{"formula": "Pd3Bi2Se", "sg": "C2/c, #15", "xc": "r²SCAN", "imaginary part of the interband dielectric function at 3 eV": 13, "imaginary part of the interband dielectric function at 5 eV": 6.4}